DFT results

Compound, System, Theory, Remark, W-H bond distance [angstrom], Shortest W-W bond distance [angstrom], Maximum bond distance r_max(W–W) [angstrom]
clean W(110) surface, "surface W atom (bonded to H and 10 W; level with the adsorbate-free surface's top heavy atom; one of 2 alike) beside reacted HBr (split into Br (on W) and H (on W)), 0.88 nm⁻² coverage", r²SCAN+rVV10, other products may be lower, 1.90, 2.69, 3.17